Computed values

Calculations on HoErOs₄ (P6₃mc) with r2SCAN+rVV10 (remark: 4f moments left out) yield a total magnetic moment per atom of 0.00 μB per atom.
Calculations on ZnAlNS (Pca21) with DFT-r2SCAN yield a total magnetic moment per atom of 0.00 μB per atom.